With PBEsol0, we obtain for Sc₆AsN₅ [P31m, No. 157] a volume of 15.5 Å³ per atom.
With rVV10, we obtain for C₅H₅FBrN [P2₁/m, No. 11] (at a pressure of 3 GPa) a mean electron effective mass of 1.48 electron masses.
With DFT-PBEsol, we obtain for LaMn₂Al₅ [I4/mmm, No. 139] (constrained to the HfMn₂Al₅ lattice) a net magnetic moment of 0.00 μB per atom.
Calculations on SrAl₂PtO₆ [R3̄, No. 148] with DFT-PBEsol (remark: without LO-TO splitting) yield a highest zone-center phonon frequency of 658 cm⁻¹.
With hybrid DFT (HSE06), we obtain for Zr₂Mo₂CrC₅ [R3m, No. 160] (-2% [0001] uniaxial strain) a calculated band gap of 0.00 eV.
With RPA@r²SCAN, we obtain for Hf₂Ti₂BiSb [I4mm, No. 107] a formation energy of -0.37 eV per atom.
Calculations on Hf₁₀PdPt [C2/m, No. 12] with TM yield a formation energy of -0.21 eV per atom.
With r²SCAN+D3(BJ), we obtain for dibismuth tritelluride (Bi₂Te₃) [Fmm2, No. 42] a lattice constant a of 4.393 Å, a lattice constant b of 21.71 Å, a lattice constant c of 7.522 Å, a density of 7.415 g/cm³ and a mean distance to the nearest neighbour of 3.094 Å. Experiment gives Bi2Te3 (tellurobismuthite, R-3m) a density of 7.74 g/cm³.
With DFT (r2SCAN), we obtain for CrPt [Pmma] (-3% biaxial strain in the (001) plane) a volume of 13.9 Å³ per atom.
With hybrid DFT (HSE06), we obtain for Ca2PtO4 [Cmmm] (at 6 GPa) a calculated smallest direct gap of 3.484 eV.
With HISS, we obtain for PbBiAsSe₅ [P1̄, No. 2] a calculated band gap of 1.87 eV.
Calculations on La₂Co₂SiGeP₂ [P2₁/m, No. 11] (↑↓↑↓ spin stacking of (010) planes) with DFT-PBEsol yield a net magnetic moment of 0.00 μB per atom.
Calculations on ZrCrSi₄C₆ [Pmm2, No. 25] (-2% [001] uniaxial strain) with PET-OMat-S (machine-learned potential) yield an energy relative to the unstrained cell of 3.054 meV/atom and a uniaxial stress, positive in tension of -4.248 GPa.
With DFT (LDA), we obtain for In₂PSb [P4̄m2, No. 115] (at a pressure of 3 GPa) a calculated band gap of 0.00 eV.
Calculations on BaAl₂ZrO₆ [R3̄, No. 148] with revTPSS yield an onset of strong absorption (10 per μm) of 5.041 eV, a reflectance at 589 nm of 9.711 %, a refractive index at 589 nm of 1.905, an extinction coefficient at 589 nm of 0.000, a refractive index at 193 nm of 2.101 and an extinction coefficient at 193 nm of 0.499.
Calculations on HBr phase III [Cmc21] (+2.4% biaxial strain in the (001) plane) with rev-vdW-DF2 yield a hole mass (harmonic mean over directions) of 1.267 m_e, an energy relative to the unstrained cell of 0.504 meV/atom and a mean in-plane stress, positive in tension of 0.212 GPa.
With HSE06+D3(BJ), we obtain for tantalum disulphide (TaS₂) [Fmm2, No. 42] (relaxed from Cmm2) a formation energy of -1.28 eV per atom. Experimentally, TaS2 (hexagonal) has a formation enthalpy of -354 kJ/mol (298 K).
With rMGGAC, we obtain for rock-salt indium(II) telluride (+2% [110] uniaxial strain) (remark: doubtful: the run may have ended in a false, metastable or unconverged electronic or spin state) a density of states within about 0.2 eV of the Fermi level of 0.477 states/eV per atom and a mean Fermi velocity of 8.802 10⁵ m/s.
Calculations on CaInAlSe₄ [I4̄, No. 82] ((100) plane strained biaxially by -1%) with OFR2 (remark: doubtful) yield a hole mass (harmonic mean over directions) of 1.146 m_e.
Calculations on V4Fe5Ge [P4/mmm] with DFT-PBEsol yield a net magnetic moment of 0.31 μB per atom.
With PBE+U, we obtain for RbK₂FeF₆ [P2₁/c, No. 14] a net magnetic moment of 0.50 μB per atom.
Calculations on Fe₃N₂ [R3̄c, No. 167] (120° spin structure) with DFT (r2SCAN) (remark: doubtful) yield a volume of 10.1 Å³ per atom.
Calculations on RhCo₂Ni₈ [C2/m, No. 12] ((010) plane strained biaxially by -2.4%) with DFT-PBEsol (remark: doubtful) yield an energy relative to the unstrained cell of 12.86 meV/atom.
Calculations on barium erbium niobate (Ba₂ErNbO₆) [Fm3̄m, No. 225] with DFT (r2SCAN) yield a largest spin moment on one atom of 2.852 μB.
Calculations on CsNa₂P [R3̄m, No. 166] with DFT-PBEsol yield a shear modulus (Hill average) of 10.06 GPa, a Young's modulus (Hill average) of 24.41 GPa, an elastic constant C11 of 50.51 GPa, an elastic constant C12 of 12.30 GPa and an elastic constant C13 of 1.36 GPa.
With BEEF-vdW, we obtain for stannite copper cadmium tin selenide (-2% [100] uniaxial strain) a calculated band gap of 0.00 eV. In experiments on unstrained Cu2CdSnSe4 (tetragonal, I-42m), the band gap is 0.96 eV.
Calculations on C₅₂H₆₂Si₂ [P1̄, No. 2] (at a pressure of 1.5 GPa) with rVV10 (remark: doubtful: the cell isn't fully relaxed) yield a lowest optical phonon at the zone centre (negative if imaginary) of 31.23 cm⁻¹.
Calculations on TaAl₈ [I4/mmm, No. 139] with DFT (LDA) yield a density of states within about 0.2 eV of the Fermi level of 0.565 states/eV per atom.
With MS2, we obtain for TiVO₄ [Pmc2₁, No. 26] a largest spin moment on one atom of 1.031 μB.
Calculations on C₁₃H₁₆Ru [P2₁2₁2₁, No. 19] (at a pressure of 2 GPa) with HSE06+D3 yield a longest distance from C to its first shell of neighbours of 1.487 Å and a change in volume of -10.94 %.
With DFT (r2SCAN), we obtain for HfCo3 [Pm-3m] a largest spin moment on one atom of 1.162 μB.
Calculations on PtTl2F6 [P-3m1] with hybrid DFT (HSE06) yield a calculated band gap of 3.87 eV.